DFT results

PBEsol + defect scattering theory gives the Ti_Al defect in cubic aluminium in Fm-3m, No. 225 a residual resistivity increase per at.% of defects, dilute limit of 5.62 μΩ cm per at.%. RPBE + defect scattering theory predicts that Ni on Rh's site in Rh in Fm-3m (remark: it's magnetic in only some functionals) has a residual resistivity increase per at.% of defects, dilute limit of 1.06 μΩ cm per at.%.